compound	system	method	remark	⁷¹Ga quadrupolar coupling constant C_Q [MHz]	quadrupolar asymmetry parameter ηQ
a-InGaZnO4 obtained at a quenching rate of 3 K ps⁻¹	Ga atom (neighbours O at 1.88, 1.91, 2.06 and 2.08 Å; H at 1.60 Å; nearest metal Ga at 3.05 Å; 1.58 Å from the defect) at an O vacancy holding two H (charge 0; as two H on metals; the missing O was bonded to 3 Ga; nearest metals Ga at 1.6 Å, Ga at 2.1 Å, Ga at 2.8 Å, Ga at 2.9 Å and Zn at 3.3 Å)	LAK on r2SCAN geometries	such values missed their lab check; a learned potential made the glass; includes a lasting rearrangement of the glass	-25.4	0.30